Computed values

DFT (PBEsol) run on BaZrAg [P4/nmm] finished: frequency of the lowest Γ-point optical mode (negative values denote imaginary frequencies) = 57.61 cm^-1
r2SCAN meta-GGA run on GaAlNSb [Pmc2₁] finished: frequency of the lowest Γ-point optical mode (negative values denote imaginary frequencies) = 55.25 cm^-1
PET-MAD-S 1.6 (machine-learned potential) run on Sc₃Y₂GaN₆ [P3m1] finished: frequency of the lowest Γ-point optical mode (negative values denote imaginary frequencies) = 110.0 cm^-1
r2SCAN meta-GGA run on Cs₂Ga₂As₂O [C2/m], +6.75% shear strain between [100] and [010] finished: frequency of the lowest Γ-point optical mode (negative values denote imaginary frequencies) = 48.27 cm^-1
SevenNet-0 (machine-learned potential) run on Nb6CN2 [P-31m] finished: frequency of the lowest Γ-point optical mode (negative values denote imaginary frequencies) = 117.6 cm^-1
DFT (PBEsol) run on Hg₅S₂SeTe₂ [R3m] finished: frequency of the lowest Γ-point optical mode (negative values denote imaginary frequencies) = 16.00 cm^-1
PET-OMAD-S (machine-learned potential) run on SrZnO₂ [R3̄m], at 3 GPa finished: frequency of the lowest Γ-point optical mode (negative values denote imaginary frequencies) = 135.3 cm^-1
r2SCAN meta-GGA run on Cs₂K₂Cd₂Te₃Se [C2] finished: frequency of the lowest Γ-point optical mode (negative values denote imaginary frequencies) = -25.58 cm^-1